We ran DFT (LDA) on Co3NiSi8 in R-3m (-1% uniaxial strain along [1-100]) and found that its electronic DOS in a window of about ±0.4 eV centered on the Fermi energy is 0.258 states/eV per atom, its elastic strain energy is 0.830 meV/atom and its applied uniaxial stress (σ > 0 for tension) is -2.205 GPa. When La2O9Ti3Y in P-3m1 is calculated with DFT (LDA), the electronic DOS in a window of about ±0.4 eV centered on the Fermi energy is 0.402 states/eV per atom. When Re3CuZn4 in Im-3m (on the lattice of Mn3CuZn4) is calculated with DFT-PBE, the electronic DOS in a window of about ±0.4 eV centered on the Fermi energy is 0.800 states/eV per atom. When WTiV2O8 in P2/m is calculated with DFT-PBEsol, the electronic DOS in a window of about ±0.4 eV centered on the Fermi energy is 0.455 states/eV per atom, the spin polarization ratio near the Fermi energy is 79.09 % and the largest atomic spin magnetic moment is 1.573 μ_B. We ran r2SCAN+D3(BJ) on TaW3S8 in Pmm2 (+2% biaxial strain in the (010) plane) and found that its electronic DOS in a window of about ±0.4 eV centered on the Fermi energy is 0.193 states/eV per atom, its elastic strain energy is 12.81 meV/atom and its direction-averaged in-plane stress σip (positive for tension) is 5.594 GPa. When CNb3O2 in P-3m1 (on the lattice of Nb3CN2) is calculated with DFT-PBEsol, the electronic DOS in a window of about ±0.4 eV centered on the Fermi energy is 0.571 states/eV per atom. We ran DFT-PBE on Mg2Pt in P6222 and found that its electronic DOS in a window of about ±0.4 eV centered on the Fermi energy is 0.350 states/eV per atom. When MnS2 in Fd-3m (+1.5% uniaxial strain along [111], other dimensions held) is calculated with DFT-PBE, the electronic DOS in a window of about ±0.4 eV centered on the Fermi energy is 0.336 states/eV per atom, the spin polarization ratio near the Fermi energy is -13.47 % and the largest atomic spin magnetic moment is 2.800 μ_B. Measurements on unstrained MnS2 (Pa-3) find an ordered moment of 5 μB (for Mn, 4.2 K). When Ir3RuSi8 in C2/m is calculated with DFT-PBEsol, the electronic DOS in a window of about ±0.4 eV centered on the Fermi energy is 0.433 states/eV per atom. We ran LAK on NbPRe in Pnma and found that its electronic DOS in a window of about ±0.4 eV centered on the Fermi energy is 0.608 states/eV per atom. We ran optB88-vdW on YInGaSb3 in C2/m and found that its electronic DOS in a window of about ±0.4 eV centered on the Fermi energy is 0.510 states/eV per atom. When Ga5In5La2Ni in I-4m2 (-1.6% biaxial strain in the (001) plane) is calculated with WC, the electronic DOS in a window of about ±0.4 eV centered on the Fermi energy is 0.395 states/eV per atom. We ran PW91 on NbTi in Pm-3m and found that its electronic DOS in a window of about ±0.4 eV centered on the Fermi energy is 1.745 states/eV per atom. When Zr3TaTe8 in P2/m is calculated with DFT-PBE (remark: doubtful: the average over energy may be far from the value at the Fermi level itself, and can even change the other way), the electronic DOS in a window of about ±0.4 eV centered on the Fermi energy is 0.423 states/eV per atom. When Zr5HfN6 in Pmmm is calculated with optB88-vdW, the electronic DOS in a window of about ±0.4 eV centered on the Fermi energy is 0.314 states/eV per atom. We ran DFT-PBEsol on Ag3In8Ni in C2 (-0.5% uniaxial strain along [001]) (remark: doubtful) and found that its electronic DOS in a window of about ±0.4 eV centered on the Fermi energy is 0.371 states/eV per atom.